Simulation summary

When SrTe₂ (I4/mcm, No. 140) is calculated with r2SCAN, the incompressibility is 35 GPa. When full-Heusler LuPd₂Sn is calculated with r2SCAN, the incompressibility is 128 GPa. Experimentally, Ti2GeC (P63/mmc) has a bulk modulus of 211 GPa (298 K, compression). We ran r2SCAN on Ti2GeC MAX phase (P63/mmc) and found that its incompressibility is 167 GPa. When half-Heusler lithium zinc antimonide is calculated with r2SCAN, the incompressibility is 47 GPa.